Relaxed structures from a DFT study of Ta on Si's site at the C core of the basal 90° Shockley partial in SiC (P63mc)

They can include metastable forms and reference structures, such as a clean host or a free molecule. Learned potentials proposed many of the starting structures, and made any amorphous part.

The defect in the dipole's cell (C448Si447Ta, charge +1), relaxed in r2SCAN:
896
Lattice="19.5527 -20.1928 -1.5565 17.7566 20.1928 1.5522 0 0 12.3107" pbc="T T T"
Si 8.968 -2.392 -0.185
C 8.889 -5.502 -0.064
C 17.575 -17.965 -0.014
Si 19.364 -17.341 -0.01
C 19.452 -15.448 -0.011
Si 15.937 -14.794 -0.012
Si 21.238 -14.822 -0.012
C 15.969 -12.904 -0.012
C 21.282 -12.92 -0.014
Si 14.205 -12.274 -0.012
Si 19.51 -12.287 -0.013
Si 24.848 -12.307 -0.02
C 14.204 -10.4 -0.013
C 19.52 -10.395 -0.012
C 24.864 -10.398 -0.015
Si 12.429 -9.79 -0.014
Si 17.742 -9.765 -0.011
Si 23.082 -9.754 -0.013
Si 28.432 -9.758 -0.016
C 12.411 -7.915 -0.019
C 17.721 -7.872 -0.01
C 23.076 -7.845 -0.01
C 28.442 -7.832 -0.009
Si 8.883 -7.354 -0.035
Si 14.171 -7.283 -0.012
Si 19.49 -7.241 -0.009
Si 24.857 -7.197 -0.009
Si 30.234 -7.204 -0.017
C 14.13 -5.404 -0.009
C 19.437 -5.351 -0.007
C 24.829 -5.286 -0.003
C 30.26 -5.289 -0.021
Si 10.643 -4.887 -0.02
Si 5.403 -4.818 -0.02
Si 15.877 -4.752 -0.006
Si 21.203 -4.707 -0.009
Si 32.08 -4.689 -0.012
Si 26.619 -4.618 0.031
C 10.651 -3.05 -0.01
C 5.482 -2.932 -0.017
C 15.779 -2.859 0.002
C 21.088 -2.811 -0.011
C 32.162 -2.784 -0.017
Si 13.998 -2.265 0.007
Si 3.781 -2.243 0.011
Si 19.271 -2.199 -0.005
Si 24.644 -2.116 0.012
Si 30.374 -2.107 -0.029
C 13.803 -0.374 0.034
C 19.062 -0.313 -0.002
C 36.007 -0.304 -0.006
C 26.564 -2.684 0.091
C 4.041 -0.349 0.072
Si 5.909 0.233 0.123
Si 12.024 0.193 0.105
Si 27.171 0.538 0.371
Si 9.4 0.195 1.202
C 8.068 -3.028 1.362
Si 25.081 0.535 1.404
C 8.975 2.094 1.398
C 20.225 -17.98 1.533
Si 22.029 -17.361 1.536
C 22.115 -15.465 1.528
C 16.804 -15.432 1.526
Si 18.581 -14.807 1.526
Si 23.912 -14.848 1.521
C 13.326 -12.881 1.528
C 18.622 -12.911 1.526
C 23.951 -12.938 1.52
Si 16.855 -12.28 1.526
Si 22.175 -12.293 1.524
C 11.549 -10.409 1.526
C 16.859 -10.397 1.526
C 22.19 -10.394 1.526
C 27.539 -10.408 1.522
Si 9.773 -9.808 1.523
Si 15.084 -9.776 1.527
Si 20.407 -9.761 1.528
Si 25.758 -9.752 1.524
C 9.764 -7.942 1.511
C 15.063 -7.892 1.526
C 20.391 -7.861 1.529
C 25.762 -7.832 1.529
Si 11.529 -7.326 1.525
Si 16.825 -7.257 1.529
Si 22.167 -7.225 1.529
Si 27.548 -7.186 1.534
C 6.255 -5.457 1.516
C 11.508 -5.461 1.528
C 16.773 -5.371 1.532
C 22.119 -5.331 1.531
C 27.557 -5.268 1.546
Si 8.027 -4.88 1.457
Si 13.242 -4.791 1.531
Si 18.529 -4.727 1.532
Si 23.893 -4.676 1.534
Si 29.384 -4.655 1.532
C 2.883 -2.873 1.542
C 13.168 -2.897 1.543
C 18.416 -2.833 1.535
C 23.777 -2.782 1.536
C 29.454 -2.759 1.533
Si 6.366 -2.363 1.525
Si 11.395 -2.323 1.532
Si 16.617 -2.22 1.544
Si 21.942 -2.175 1.533
Si 33.115 -2.173 1.527
C 21.696 -0.293 1.531
C 33.358 -0.281 1.5
Si 19.901 0.328 1.541
Si 35.157 0.336 1.524
Si 29.925 0.395 1.524
C 19.732 2.22 1.543
Si 5.161 2.797 1.549
Si 21.476 2.865 1.54
Si 31.856 2.894 1.543
C 5.243 4.697 1.535
C 10.692 4.662 1.533
C 16.078 4.714 1.545
C 21.401 4.75 1.545
C 31.92 4.781 1.543
Si 7.046 5.312 1.51
Si 12.479 5.322 1.543
Si 17.849 5.359 1.544
Si 28.427 5.458 1.548
C 7.075 7.23 1.526
C 12.446 7.228 1.54
C 17.803 7.252 1.543
C 23.121 7.283 1.547
C 28.427 7.323 1.542
Si 10.657 7.861 1.541
Si 16.019 7.873 1.544
Si 21.345 7.888 1.544
Si 26.652 7.916 1.548
C 10.658 9.774 1.541
C 16.008 9.766 1.544
C 21.33 9.766 1.542
C 26.644 9.778 1.538
Si 14.232 10.405 1.544
Si 19.559 10.397 1.543
Si 24.868 10.383 1.54
C 14.251 12.309 1.546
C 19.571 12.287 1.544
C 24.866 12.251 1.534
Si 16.04 12.931 1.546
Si 21.346 12.897 1.542
C 16.094 14.824 1.549
C 21.386 14.779 1.543
Si 17.889 15.449 1.549
Si 27.661 -2.092 1.607
C 11.15 -0.431 1.601
C 1.338 -0.318 1.551
C 16.402 -0.332 1.561
Si 3.14 0.301 1.569
Si 14.59 0.282 1.592
C 3.341 2.193 1.552
C 14.418 2.178 1.568
C 30.082 2.289 1.558
C 24.913 2.386 1.551
Si 10.756 2.765 1.556
Si 16.182 2.825 1.555
Si 26.664 2.992 1.602
C 26.667 4.847 1.573
Si 23.151 5.404 1.551
C 18.001 17.345 1.555
Si 16.252 17.994 1.552
C 28.155 -0.24 1.738
C 6.738 -0.525 1.756
C 8.271 -0.527 2.47
Si 8.804 -2.362 2.906
Si 8.882 -7.342 3.045
C 8.877 -5.48 3.019
Si 24.684 -2.12 3.044
C 24.413 -0.237 3.001
C 30.818 -0.249 3.014
Si 22.559 0.36 3.049
Si 7.931 2.724 2.975
C 7.953 4.644 3.024
C 17.57 -17.964 3.065
Si 19.358 -17.34 3.068
C 19.449 -15.447 3.066
Si 15.948 -14.781 3.066
Si 21.235 -14.82 3.064
C 15.976 -12.896 3.066
C 21.28 -12.919 3.063
Si 14.208 -12.276 3.068
Si 19.508 -12.287 3.065
Si 24.851 -12.309 3.057
C 14.206 -10.403 3.066
C 19.519 -10.395 3.067
C 24.866 -10.398 3.063
Si 12.432 -9.795 3.064
Si 17.741 -9.766 3.067
Si 23.082 -9.755 3.065
Si 28.432 -9.758 3.064
C 12.418 -7.925 3.059
C 17.719 -7.873 3.068
C 23.076 -7.845 3.068
C 28.442 -7.831 3.073
Si 14.173 -7.285 3.063
Si 19.489 -7.242 3.069
Si 24.858 -7.199 3.068
Si 30.234 -7.204 3.075
C 14.133 -5.406 3.065
C 19.435 -5.352 3.071
C 24.832 -5.289 3.069
C 30.262 -5.289 3.084
Si 5.406 -4.821 3.064
Si 10.616 -4.836 3.051
Si 15.875 -4.748 3.071
Si 21.201 -4.708 3.07
Si 32.087 -4.696 3.074
Si 26.622 -4.62 3.075
C 5.492 -2.941 3.072
C 10.571 -2.939 3.059
C 15.772 -2.853 3.079
C 21.082 -2.816 3.071
C 32.181 -2.802 3.078
C 26.572 -2.689 3.078
Si 13.983 -2.251 3.087
Si 3.78 -2.25 3.079
Si 19.268 -2.2 3.075
Si 30.411 -2.111 3.07
C 3.967 -0.35 3.108
C 13.702 -0.365 3.142
C 19.052 -0.316 3.074
C 35.996 -0.302 3.075
Si 5.758 0.238 3.144
Si 0.497 0.321 3.093
Si 17.258 0.31 3.089
Si 32.561 0.361 3.052
C 6.064 2.131 3.064
C 11.669 2.117 3.102
C 17.086 2.204 3.089
C 22.359 2.246 3.081
C 32.708 2.256 3.076
C 27.527 2.377 3.148
Si 13.468 2.784 3.096
Si 18.839 2.845 3.082
Si 24.075 2.93 3.101
Si 34.481 2.871 3.075
Si 29.277 2.999 3.093
C 13.382 4.68 3.081
C 18.748 4.731 3.082
C 24.034 4.801 3.101
C 29.3 4.852 3.082
Si 9.756 5.286 3.069
Si 15.166 5.338 3.083
Si 20.508 5.375 3.083
Si 25.785 5.445 3.107
Si 31.07 5.437 3.081
C 9.758 7.21 3.075
C 15.125 7.239 3.082
C 20.466 7.263 3.083
C 25.771 7.312 3.091
Si 7.975 7.867 3.069
Si 13.337 7.864 3.082
Si 18.688 7.88 3.082
Si 23.996 7.904 3.085
Si 29.311 7.919 3.082
C 13.333 9.768 3.083
C 18.673 9.766 3.082
C 23.984 9.771 3.079
Si 11.554 10.422 3.081
Si 16.901 10.401 3.083
Si 22.212 10.39 3.081
C 11.568 12.344 3.084
C 16.918 12.298 3.084
C 22.216 12.27 3.08
Si 18.699 12.918 3.084
Si 23.99 12.866 3.073
Si 13.366 12.953 3.084
C 18.751 14.807 3.086
C 13.411 14.851 3.085
Si 20.535 15.425 3.084
Si 15.22 15.468 3.087
C 15.326 17.366 3.088
Si 18.905 17.978 3.094
Si 11.823 0.213 3.195
Si 27.876 0.565 3.443
Si 8.333 0.21 4.293
C 8.054 -3.007 4.495
Si 29.969 0.541 4.472
C 8.794 2.081 4.499
C 20.223 -17.978 4.604
Si 22.025 -17.358 4.605
C 22.114 -15.463 4.601
C 16.802 -15.434 4.605
Si 18.58 -14.808 4.606
Si 23.911 -14.846 4.593
C 13.323 -12.888 4.606
C 18.621 -12.912 4.605
C 23.951 -12.937 4.595
Si 16.855 -12.28 4.606
Si 22.174 -12.293 4.601
C 11.55 -10.409 4.603
C 16.859 -10.396 4.606
C 22.19 -10.394 4.604
C 27.538 -10.409 4.599
Si 9.773 -9.809 4.598
Si 15.084 -9.774 4.605
Si 20.407 -9.76 4.605
Si 25.758 -9.752 4.602
C 9.765 -7.945 4.584
C 15.062 -7.89 4.604
C 20.393 -7.859 4.607
C 25.76 -7.83 4.607
Si 11.528 -7.325 4.59
Si 16.824 -7.257 4.607
Si 22.17 -7.222 4.607
Si 27.543 -7.177 4.612
C 6.255 -5.463 4.596
C 11.507 -5.458 4.583
C 16.772 -5.37 4.61
C 22.126 -5.325 4.608
C 27.534 -5.244 4.625
Si 8.018 -4.871 4.556
Si 13.248 -4.8 4.604
Si 18.527 -4.727 4.61
Si 23.904 -4.669 4.607
Si 29.338 -4.604 4.609
C 2.887 -2.866 4.62
C 13.181 -2.917 4.614
C 18.413 -2.833 4.614
C 23.811 -2.766 4.599
C 29.336 -2.631 4.605
Si 11.414 -2.369 4.628
Si 6.371 -2.302 4.607
Si 16.615 -2.219 4.618
Si 21.953 -2.173 4.603
Si 33.125 -2.174 4.608
C 1.355 -0.317 4.639
C 16.409 -0.331 4.625
C 21.698 -0.293 4.58
C 33.358 -0.282 4.606
Si 14.603 0.285 4.643
Si 19.9 0.327 4.603
Si 35.154 0.338 4.616
Si 25.121 0.387 4.6
C 3.361 2.189 4.632
C 14.405 2.18 4.627
C 19.73 2.22 4.618
C 24.96 2.285 4.633
C 30.14 2.391 4.621
Si 10.68 2.688 4.601
Si 5.193 2.784 4.625
Si 16.173 2.826 4.623
Si 21.471 2.866 4.618
Si 31.89 2.937 4.617
C 10.655 4.62 4.61
C 5.252 4.688 4.613
C 16.078 4.714 4.62
C 21.398 4.751 4.621
C 26.664 4.834 4.649
C 31.94 4.81 4.618
Si 7.056 5.299 4.586
Si 12.456 5.299 4.616
Si 17.848 5.358 4.62
Si 23.145 5.417 4.627
Si 28.427 5.448 4.631
C 7.078 7.223 4.603
C 12.437 7.216 4.618
C 17.802 7.252 4.621
C 23.117 7.291 4.624
C 28.427 7.317 4.623
Si 10.654 7.86 4.614
Si 16.019 7.873 4.62
Si 21.343 7.891 4.622
Si 26.653 7.914 4.626
C 10.658 9.774 4.618
C 16.008 9.766 4.621
C 21.328 9.768 4.62
C 26.644 9.775 4.616
Si 14.232 10.407 4.62
Si 19.559 10.397 4.621
Si 24.869 10.384 4.617
C 14.251 12.312 4.622
C 19.571 12.287 4.622
C 24.867 12.255 4.612
Si 16.04 12.932 4.623
Si 21.346 12.897 4.62
C 16.094 14.825 4.625
C 21.386 14.778 4.621
Si 17.889 15.451 4.626
C 18 17.349 4.632
Si 16.249 17.995 4.629
Si 27.38 -2.064 4.674
C 6.589 -0.403 4.686
Si 3.172 0.297 4.665
Si 26.671 2.973 4.676
C 11.023 -0.536 4.839
C 26.895 -0.233 4.799
C 9.48 -0.555 5.514
Si 8.97 -2.391 5.97
C 17.575 -17.965 6.14
Si 19.364 -17.342 6.144
C 19.452 -15.449 6.144
Si 15.937 -14.794 6.144
Si 21.238 -14.822 6.142
C 15.969 -12.904 6.144
C 21.282 -12.92 6.141
Si 14.205 -12.274 6.143
Si 19.51 -12.287 6.143
Si 24.848 -12.307 6.134
C 14.204 -10.4 6.143
C 19.52 -10.395 6.144
C 24.864 -10.398 6.14
Si 12.429 -9.79 6.142
Si 17.742 -9.765 6.144
Si 23.082 -9.754 6.143
Si 28.432 -9.758 6.138
C 12.411 -7.915 6.137
C 17.72 -7.872 6.145
C 23.076 -7.845 6.146
C 28.442 -7.831 6.146
Si 8.882 -7.355 6.12
Si 14.171 -7.284 6.143
Si 19.49 -7.241 6.146
Si 24.857 -7.197 6.147
Si 30.234 -7.204 6.138
C 8.888 -5.505 6.092
C 14.13 -5.405 6.147
C 19.437 -5.35 6.148
C 30.26 -5.289 6.134
Si 10.642 -4.891 6.136
Si 5.405 -4.816 6.133
Si 15.876 -4.75 6.149
Si 21.203 -4.706 6.147
Si 32.08 -4.689 6.143
C 10.649 -3.057 6.147
C 5.485 -2.928 6.134
C 21.088 -2.811 6.144
C 32.162 -2.784 6.138
Si 30.374 -2.107 6.126
C 24.236 -0.262 6.104
C 36.006 -0.304 6.148
C 30.64 -0.216 6.079
Si 22.494 0.35 6.13
Si 32.494 0.372 6.124
C 11.693 2.121 6.137
Si 7.94 2.725 6.082
C 7.955 4.646 6.123
Si 9.754 5.292 6.137
Si 7.974 7.867 6.145
C 24.829 -5.286 6.152
Si 26.619 -4.618 6.186
C 15.775 -2.856 6.157
C 26.564 -2.684 6.247
Si 13.991 -2.256 6.159
Si 3.784 -2.241 6.164
Si 19.27 -2.199 6.15
Si 24.644 -2.116 6.167
C 13.786 -0.365 6.185
C 4.048 -0.346 6.224
C 19.061 -0.313 6.153
Si 11.993 0.225 6.225
Si 0.491 0.322 6.165
Si 17.251 0.31 6.166
C 6.091 2.14 6.18
C 17.08 2.203 6.161
C 22.351 2.246 6.152
C 32.696 2.257 6.155
C 27.516 2.354 6.227
Si 13.476 2.798 6.152
Si 18.838 2.842 6.158
Si 24.07 2.934 6.155
Si 29.269 2.947 6.175
Si 34.477 2.868 6.157
C 13.386 4.689 6.156
C 18.747 4.729 6.159
C 24.031 4.803 6.159
C 29.294 4.821 6.168
Si 15.168 5.342 6.156
Si 20.508 5.374 6.16
Si 25.785 5.443 6.181
Si 31.063 5.426 6.159
C 9.758 7.213 6.15
C 15.126 7.241 6.158
C 20.466 7.262 6.16
C 25.771 7.31 6.167
Si 13.338 7.863 6.155
Si 18.688 7.88 6.159
Si 23.996 7.903 6.163
Si 29.311 7.92 6.159
C 13.335 9.765 6.158
C 18.673 9.766 6.16
C 23.984 9.77 6.157
Si 11.556 10.418 6.157
Si 16.901 10.401 6.16
Si 22.212 10.39 6.158
C 11.574 12.332 6.162
C 16.918 12.298 6.161
C 22.216 12.269 6.157
Si 18.699 12.919 6.161
Si 23.99 12.863 6.152
Si 13.369 12.95 6.163
C 13.416 14.848 6.167
C 18.751 14.809 6.163
Si 20.536 15.429 6.162
Si 15.223 15.467 6.165
C 15.332 17.364 6.168
Si 18.908 17.979 6.173
Si 5.921 0.241 6.274
Si 27.171 0.538 6.526
Si 9.397 0.198 7.357
C 8.066 -3.03 7.516
Si 8.026 -4.881 7.611
Si 25.081 0.535 7.559
C 8.961 2.094 7.566
Si 10.738 2.773 7.633
C 20.225 -17.981 7.687
Si 22.028 -17.362 7.688
C 22.115 -15.466 7.683
C 16.805 -15.432 7.682
Si 18.581 -14.807 7.681
Si 23.912 -14.849 7.674
C 13.326 -12.881 7.683
C 18.622 -12.911 7.681
C 23.951 -12.939 7.675
Si 16.855 -12.281 7.681
Si 22.175 -12.294 7.68
C 11.549 -10.409 7.682
C 16.859 -10.397 7.682
C 22.19 -10.394 7.682
C 27.538 -10.407 7.677
Si 9.773 -9.808 7.679
Si 15.084 -9.776 7.682
Si 20.407 -9.761 7.683
Si 25.757 -9.752 7.68
C 9.764 -7.941 7.666
C 15.063 -7.892 7.681
C 20.391 -7.862 7.685
C 25.761 -7.832 7.684
Si 11.529 -7.326 7.681
Si 16.825 -7.257 7.684
Si 22.167 -7.225 7.685
Si 27.548 -7.186 7.689
C 6.254 -5.458 7.67
C 11.508 -5.462 7.686
C 16.773 -5.37 7.687
C 22.119 -5.331 7.687
C 27.557 -5.268 7.702
Si 13.242 -4.79 7.685
Si 18.529 -4.727 7.687
Si 23.893 -4.676 7.689
Si 29.384 -4.655 7.688
C 2.883 -2.873 7.694
C 13.167 -2.895 7.698
C 18.415 -2.833 7.69
C 23.777 -2.782 7.691
C 29.454 -2.759 7.688
Si 6.364 -2.364 7.678
Si 11.395 -2.32 7.68
Si 16.615 -2.219 7.697
Si 21.941 -2.175 7.688
Si 33.115 -2.173 7.682
C 11.152 -0.424 7.746
C 1.336 -0.318 7.703
C 16.399 -0.331 7.714
C 21.696 -0.293 7.686
C 33.358 -0.281 7.655
Si 3.138 0.301 7.718
Si 14.586 0.284 7.734
Si 19.9 0.328 7.696
Si 35.157 0.336 7.678
Si 29.925 0.395 7.679
C 3.337 2.193 7.699
C 14.408 2.179 7.697
C 19.732 2.22 7.697
C 30.082 2.289 7.713
C 24.913 2.386 7.707
Si 5.155 2.798 7.687
Si 16.178 2.825 7.696
Si 21.476 2.865 7.695
Si 31.856 2.894 7.699
C 5.241 4.698 7.687
C 10.688 4.666 7.682
C 16.077 4.714 7.696
C 21.4 4.75 7.7
C 26.667 4.847 7.729
C 31.92 4.78 7.698
Si 7.045 5.311 7.658
Si 12.477 5.323 7.691
Si 17.849 5.358 7.697
Si 23.151 5.404 7.706
Si 28.427 5.458 7.703
C 7.074 7.23 7.68
C 12.445 7.228 7.696
C 17.802 7.252 7.698
C 23.121 7.283 7.702
C 28.427 7.323 7.698
Si 10.656 7.862 7.688
Si 16.019 7.874 7.696
Si 21.345 7.888 7.699
Si 26.652 7.916 7.703
C 10.658 9.774 7.696
C 16.008 9.766 7.698
C 21.33 9.765 7.697
C 26.644 9.777 7.693
Si 14.232 10.405 7.698
Si 19.56 10.397 7.698
Si 24.868 10.382 7.695
C 14.251 12.309 7.701
C 19.571 12.287 7.699
C 24.865 12.25 7.69
Si 16.04 12.931 7.701
Si 21.346 12.897 7.697
C 16.094 14.824 7.704
C 21.387 14.78 7.697
Si 17.889 15.449 7.704
C 18.001 17.346 7.709
Si 16.252 17.994 7.706
Si 27.661 -2.092 7.763
Si 26.665 2.991 7.757
C 6.732 -0.527 7.909
C 28.156 -0.24 7.893
C 8.26 -0.531 8.624
Si 8.799 -2.365 9.059
Si 7.881 2.71 9.099
C 17.571 -17.964 9.22
Si 19.36 -17.341 9.223
C 19.449 -15.448 9.221
Si 15.948 -14.781 9.222
Si 21.236 -14.822 9.22
C 15.976 -12.896 9.222
C 21.28 -12.92 9.219
Si 14.208 -12.276 9.223
Si 19.508 -12.287 9.221
Si 24.85 -12.31 9.212
C 14.206 -10.403 9.222
C 19.519 -10.395 9.222
C 24.866 -10.399 9.218
Si 12.432 -9.795 9.22
Si 17.741 -9.767 9.222
Si 23.082 -9.755 9.221
Si 28.432 -9.758 9.219
C 12.418 -7.925 9.215
C 17.72 -7.874 9.223
C 23.076 -7.845 9.223
C 28.442 -7.831 9.229
Si 8.882 -7.341 9.2
Si 14.173 -7.284 9.219
Si 19.489 -7.242 9.224
Si 24.858 -7.198 9.223
Si 30.234 -7.204 9.23
C 8.877 -5.478 9.175
C 14.133 -5.404 9.22
C 19.435 -5.352 9.226
C 24.832 -5.289 9.224
C 30.262 -5.289 9.239
Si 5.404 -4.824 9.218
Si 10.616 -4.833 9.206
Si 15.876 -4.749 9.226
Si 21.201 -4.708 9.225
Si 32.087 -4.696 9.229
Si 26.622 -4.62 9.231
C 5.487 -2.947 9.224
C 10.571 -2.93 9.214
C 15.774 -2.853 9.234
C 21.082 -2.816 9.226
C 32.181 -2.802 9.234
C 26.572 -2.689 9.234
Si 3.775 -2.253 9.233
Si 13.986 -2.256 9.241
Si 19.268 -2.2 9.23
Si 24.684 -2.12 9.2
Si 30.411 -2.111 9.225
C 19.051 -0.315 9.228
C 35.996 -0.302 9.23
C 24.412 -0.237 9.156
C 30.818 -0.249 9.17
Si 0.496 0.32 9.247
Si 17.257 0.31 9.241
Si 22.559 0.36 9.205
Si 32.561 0.361 9.207
C 6.029 2.127 9.206
C 11.732 2.104 9.171
C 17.082 2.205 9.237
C 22.358 2.246 9.237
C 32.708 2.255 9.231
Si 13.514 2.794 9.234
Si 18.838 2.845 9.234
Si 34.482 2.871 9.231
Si 29.277 2.999 9.248
C 7.946 4.636 9.178
C 13.39 4.684 9.233
C 18.747 4.731 9.236
C 29.3 4.852 9.238
Si 9.741 5.3 9.197
Si 15.176 5.343 9.235
Si 20.508 5.375 9.237
Si 31.07 5.437 9.237
C 9.754 7.216 9.225
C 15.127 7.242 9.237
C 20.466 7.263 9.238
C 25.771 7.312 9.246
Si 7.97 7.87 9.223
Si 13.341 7.868 9.234
Si 18.688 7.88 9.236
Si 23.996 7.904 9.241
Si 29.311 7.919 9.237
C 13.334 9.77 9.237
C 18.673 9.766 9.237
C 23.984 9.77 9.235
Si 11.554 10.422 9.236
Si 16.901 10.401 9.237
Si 22.212 10.39 9.236
C 11.568 12.343 9.24
C 16.918 12.298 9.239
C 22.216 12.27 9.235
Si 18.699 12.918 9.239
Si 23.989 12.866 9.228
Si 13.366 12.953 9.239
C 18.751 14.807 9.241
C 13.41 14.851 9.24
Si 20.535 15.425 9.238
Si 15.22 15.468 9.242
C 15.326 17.365 9.243
Si 18.905 17.978 9.248
C 3.955 -0.354 9.261
C 13.713 -0.366 9.296
Si 5.739 0.231 9.292
Si 11.853 0.187 9.325
C 27.527 2.377 9.304
Si 24.075 2.93 9.257
C 24.033 4.801 9.256
Si 25.785 5.445 9.262
Si 27.876 0.565 9.598
Si 8.275 0.168 10.445
Si 29.969 0.541 10.628
C 8.638 2.022 10.649
C 9.765 -7.943 10.739
Si 11.528 -7.323 10.745
C 11.507 -5.455 10.738
Si 8.017 -4.871 10.711
C 8.049 -3.006 10.651
C 21.697 -0.293 10.735
Si 7.052 5.297 10.741
C 20.224 -17.979 10.761
Si 22.026 -17.359 10.765
C 22.115 -15.464 10.757
C 16.803 -15.434 10.761
Si 18.58 -14.809 10.761
Si 23.911 -14.848 10.751
C 13.323 -12.888 10.762
C 18.622 -12.912 10.76
C 23.951 -12.938 10.751
Si 16.855 -12.28 10.761
Si 22.174 -12.294 10.757
C 11.55 -10.409 10.758
C 16.859 -10.396 10.762
C 22.19 -10.394 10.759
C 27.538 -10.409 10.754
Si 9.773 -9.808 10.754
Si 15.084 -9.774 10.76
Si 20.408 -9.76 10.76
Si 25.758 -9.751 10.758
C 15.062 -7.889 10.76
C 20.393 -7.86 10.762
C 25.76 -7.83 10.763
Si 16.824 -7.257 10.762
Si 22.17 -7.222 10.762
Si 27.543 -7.177 10.768
C 6.254 -5.463 10.752
C 16.773 -5.371 10.765
C 22.126 -5.325 10.764
C 27.534 -5.244 10.78
Si 13.248 -4.799 10.759
Si 18.528 -4.727 10.765
Si 23.904 -4.669 10.762
Si 29.338 -4.604 10.764
C 2.886 -2.868 10.776
C 13.181 -2.913 10.77
C 18.414 -2.834 10.769
C 23.811 -2.766 10.754
C 29.336 -2.631 10.76
Si 11.414 -2.362 10.782
Si 6.358 -2.316 10.762
Si 16.618 -2.22 10.773
Si 21.953 -2.173 10.758
Si 33.125 -2.174 10.764
Si 27.38 -2.064 10.829
C 6.555 -0.425 10.84
C 1.352 -0.319 10.795
C 16.413 -0.332 10.781
C 33.358 -0.282 10.762
Si 3.166 0.295 10.821
Si 14.613 0.282 10.8
Si 19.899 0.327 10.758
Si 35.155 0.337 10.772
Si 25.121 0.387 10.755
C 3.355 2.186 10.788
C 14.418 2.178 10.781
C 19.727 2.22 10.772
C 24.96 2.285 10.788
C 30.14 2.391 10.777
Ta 10.644 2.619 10.786
Si 5.179 2.781 10.778
Si 16.186 2.827 10.777
Si 21.47 2.865 10.773
Si 31.89 2.937 10.773
Si 26.671 2.973 10.831
C 5.25 4.685 10.769
C 10.664 4.684 10.76
C 16.081 4.715 10.775
C 21.398 4.751 10.776
C 26.664 4.834 10.804
C 31.94 4.81 10.774
Si 12.489 5.317 10.772
Si 17.852 5.36 10.775
Si 23.145 5.417 10.782
Si 28.427 5.448 10.786
C 7.078 7.221 10.758
C 12.444 7.224 10.773
C 17.804 7.253 10.776
C 23.117 7.291 10.779
C 28.427 7.317 10.778
Si 10.654 7.858 10.769
Si 16.021 7.875 10.775
Si 21.343 7.891 10.777
Si 26.653 7.915 10.782
C 10.658 9.771 10.773
C 16.009 9.767 10.776
C 21.328 9.767 10.775
C 26.644 9.775 10.771
Si 14.232 10.408 10.776
Si 19.558 10.397 10.776
Si 24.869 10.384 10.772
C 14.251 12.312 10.778
C 19.57 12.286 10.777
C 24.867 12.255 10.767
Si 16.04 12.932 10.778
Si 21.345 12.896 10.775
C 16.094 14.825 10.78
C 21.385 14.777 10.776
Si 17.889 15.45 10.781
C 18 17.349 10.786
Si 16.249 17.994 10.784
C 11.023 -0.506 11.001
C 26.895 -0.233 10.954
C 9.471 -0.546 11.663
C 30.641 -0.216 12.234
C 24.236 -0.262 12.259
Si 0.492 0.322 12.322
Si 17.253 0.31 12.324
Si 22.494 0.35 12.285
Si 32.494 0.372 12.279
C 6.067 2.135 12.344
C 17.08 2.204 12.321
C 22.35 2.246 12.307
C 32.696 2.257 12.31
Si 7.897 2.717 12.262
Si 13.533 2.8 12.332
Si 18.838 2.842 12.315
Si 24.069 2.934 12.31
Si 29.269 2.947 12.331
Si 34.478 2.868 12.313
C 7.951 4.64 12.279
C 13.396 4.689 12.314
C 18.748 4.73 12.315
C 24.031 4.803 12.314
C 29.294 4.821 12.324
Si 9.744 5.302 12.32
Si 15.178 5.346 12.315
Si 20.508 5.374 12.316
Si 25.785 5.443 12.336
Si 31.063 5.426 12.315
C 9.756 7.217 12.31
C 15.129 7.243 12.314
C 20.466 7.262 12.316
C 25.771 7.31 12.322
Si 7.971 7.869 12.302
Si 13.342 7.867 12.314
Si 18.688 7.88 12.316
Si 23.996 7.903 12.318
Si 29.311 7.92 12.315
C 13.336 9.767 12.314
C 18.673 9.766 12.315
C 23.984 9.77 12.312
Si 11.556 10.417 12.314
Si 16.901 10.401 12.316
Si 22.212 10.39 12.313
C 11.574 12.332 12.317
C 16.918 12.298 12.317
C 22.216 12.269 12.313
Si 13.369 12.95 12.319
Si 18.699 12.918 12.316
Si 23.99 12.863 12.307
C 13.416 14.848 12.322
C 18.751 14.808 12.319
Si 20.535 15.427 12.318
Si 15.223 15.466 12.321
C 15.332 17.364 12.324
Si 18.907 17.978 12.329
C 11.787 2.089 12.399
C 27.516 2.354 12.382
